Lu2TiAlO6 [Fm-3m, no. 225] by DFT (PBEsol) (remark: doubtful) => density of states within about 0.2 eV of the Fermi level 0.406 states/eV per atom
Ta4VC5 [I4/mmm], +3% uniaxial strain along [100], other dimensions held by DFT (PBE) => density of states within about 0.2 eV of the Fermi level 0.436 states/eV per atom, energy relative to the unstrained cell 16.93 meV/atom, uniaxial stress, positive in tension 16.21 GPa
IrAuGe2 [Pmn21] by DFT (PBEsol) => density of states within about 0.2 eV of the Fermi level 0.321 states/eV per atom
LiAg2H6 [P321, no. 150], +3% biaxial (10-10) strain at constant perpendicular cell length by DFT-LDA => density of states within about 0.2 eV of the Fermi level 0.111 states/eV per atom, energy relative to the unstrained cell 5.142 meV/atom, mean in-plane stress, positive in tension 3.083 GPa
CuMnS2 [R-3m, no. 166] by DFT (PBE) (remark: not the ground state) => density of states within about 0.2 eV of the Fermi level 0.284 states/eV per atom, mean Fermi velocity 5.907 10⁵ m/s, spin polarisation near the Fermi level 95.74 %, largest spin moment on one atom 3.864 μB
Sn3Al [P-6m2, no. 187] by DFT (PBE) (remark: doubtful) => density of states within about 0.2 eV of the Fermi level 0.523 states/eV per atom, mean Fermi velocity 10.64 10⁵ m/s
SrHfNi2Ga2 [Imm2], at 0.5 GPa by r2SCAN meta-GGA => density of states within about 0.2 eV of the Fermi level 0.635 states/eV per atom
Ge2MoCrTe6, two-dimensional structure, ε_biax = -2% in plane by DFT (PBEsol) => density of states within about 0.2 eV of the Fermi level 0.288 states/eV per atom, spin polarisation near the Fermi level 11.05 %, largest spin moment on one atom 3.167 μB